With band alignment (HSE06, as a correction to r2SCAN+rVV10), we obtain for the (0001) facet of rhombohedral NaAg2BiCl6 [R-3] a lowest carrier injection barrier from GaAs calculated with the HSE06 hybrid functional of -0.04 eV, a barrier height for electron injection from GaAs (HSE06) of -0.04 eV and an E_v(GaAs) − E_v at the HSE06 level of 2.92 eV.